Calculated properties

pristine Cu(111), intact adsorbed benzene, 1.14 nm⁻² coverage
functional: r2SCAN on r2SCAN+rVV10 geometries
work function after adsorption: 3.93 eV

pristine W(110), intact adsorbed NH3, 0.88 nm⁻² coverage
functional: r2SCAN on r2SCAN+rVV10 geometries
work function after adsorption: 4.08 eV

Ru(0001) with one hcp-bound O atom per four top-layer Ru atoms (2×2 periodicity), intact adsorbed SiH2(NMe2)2, 0.99 nm⁻² coverage
functional: r2SCAN on r2SCAN+rVV10 geometries
remark: at best metastable, as a reacted form is lower; a bond of the surface opens
work function after adsorption: 4.33 eV

pristine Pt(111), intact adsorbed aniline, 0.94 nm⁻² coverage
functional: r2SCAN on r2SCAN+rVV10 geometries
work function after adsorption: 4.24 eV